First-principles data

DFT (LDA) gives YAl3N4 (Pm-3m, No. 221) a ΔHf of -1.24 eV per atom.

DFT (PBEsol) gives InAu2N (P4/mmm, No. 123) a ΔHf of 0.73 eV per atom.